Simulation summary

* H-terminated 4H-SiC(000-1) (one H per top C atom) after adsorption of 1.0 O per nm², 0.98 nm^2 surface supercell: r2SCAN+rVV10 (remark: a rebuilt layer, which a real surface needn't reach; from a provisional projection; on the hexagonally stacked one of this polytype's two terraces) average O–Si ICOHP of added O bonded to 3 Si -5.78 eV, mean ICOBI per O–Si bond, added O with 3 Si neighbors 0.55